Computed values

Ta3Nb3CP5 (R32) | DFT (LDA) | density of states within about 0.4 eV of the Fermi level: 0.517 states/eV per atom
CdTiO3 (Imma), neutral Ti vacancy, 40-atom cell, from the pure elements | DFT-PBEsol | defect formation energy: 15.08 eV
HfTa2C3 (P-3m1) | DFT-PBE | lattice constant a: 3.206 Å | lattice constant c: 7.851 Å
Ti3AlC2 (P63/mmc), B substituting for C, 8.33% B | DFT-PBE | density of states within about 0.4 eV of the Fermi level: 0.346 states/eV per atom
Ga6P5As (P3m1), neutral Ga-on-P antisite (site 3 of 5), 36-atom cell | DFT-PBEsol (remark: doubtful: the moment doesn't fit the electron count, so bands are partly filled on this k-mesh) | net spin moment of the cell: 0.875 μB | largest spin moment on one atom: 0.129 μB
PbCO3, (010) film, about 8 Å thick, with S for the outermost O | HSE06@PBE | ionization energy: 6.29 eV
TaSiC2 (P63mc), neutral C vacancy (4-fold site), 32-atom cell, from the pure elements | DFT-PBE (remark: doubtful: it includes the strain energy of another functional's geometry) | defect formation energy: 0.69 eV
ScAlN2 (R-3m), (11-20)-oriented surface, film thickness 6.0 Å | DFT-PBEsol | electron affinity: 2.84 eV
Mg3SSe2 (P-3m1), (10-10)-oriented surface, film thickness 6.6 Å | DFT-PBEsol | electron affinity: 3.45 eV
CdCuSe2 (R3m), Cl substituting for Se (next to 1 Cd and 3 Cu), 7.14% Cl | DFT-PBEsol | lattice constant a: 4.081 Å | lattice constant c: 20.06 Å | mean distance from the doped site to its 4 nearest neighbours: 2.715 Å | change in volume per atom: 1.542 %
Ba4Nb2O9 (P6_3/m), neutral v_Ba defect (site 1 of 3), supercell of 30 atoms | DFT-PBEsol (remark: doubtful: the moment doesn't fit the electron count, so bands are partly filled on this k-mesh) | net spin moment of the cell: 1.75 μB | largest spin moment on one atom: 0.425 μB
CaF2 (I4/mmm), neutral v_F defect, 24-atom supercell at +1.5% equibiaxial strain parallel to (001), Ca-rich growth conditions | DFT-PBEsol | defect formation energy: 0.67 eV
MgSnSb2 (R3m), (11-20) surface, 4.6 Å film | DFT-PBEsol | surface energy: 0.38 J/m2
InAlSTe2, I_Te defect (6-fold site) in a sheet, dopant: I, 25% | WC | density of states within about 0.4 eV of the Fermi level: 0.281 states/eV per atom
layered alpha-LiAlO2, (11-20)-oriented surface, film thickness 5.6 Å | r²SCAN+D4 (remark: doubtful: it includes the strain energy of another functional's geometry) | surface energy: 2.39 J/m2
InGaSe2, neutral In-on-Ga antisite in a sheet, 48-atom cell | DFT (LDA) (remark: doubtful) | electron affinity: 3.81 eV